First-principles data

| compound | space group | method | net magnetic moment μ [μB/atom] |
|---|---|---|---|
| Y2CoAg | P4/mmm | DFT (PBEsol) | 0.1 |